non-crystalline InGaZnO₄ formed by cooling at 3 kelvin per picosecond, O atom (bonded to 3 In and 1 Ga; 2.53 Å from the defect) at an O vacancy holding one H (charge -1; as H on metal; the missing O was bonded to 2 In and 1 Zn; nearest metals In at 1.8 Å, In at 1.8 Å, Zn at 2.0 Å, Ga at 3.0 Å and Ga at 3.4 Å); r2SCAN meta-GGA (remark: not checked against measurements; a learned potential made the glass; metals trap two of the electrons, and in HSE06 such forms are almost never as stable as charge +1; without the cell's charged background, about 0.2 eV higher per unit of positive charge; with the core hole its sign may differ); O 1s binding energy shift in the initial-state approximation, relative to the O mean in the pristine film 0.00 eV; initial-state ΔBE(O 1s) vs. the same atom without the defect -0.25 eV